Simulation summary

Calculations on interstitial O at the asymmetric 52.2° grain boundary (3 -4 0)/(2 -11 10) (Σ75) in fcc Cu (site ranked 1 of 96 from the most stable by a learned potential, 1.04 solute atoms per nm²) with RPBE (remark: not checked against measurements; may depend on the cell's size) yield an energy change on moving the solute from its most stable site in bulk Cu to this site (negative if bound) of -1.01 eV.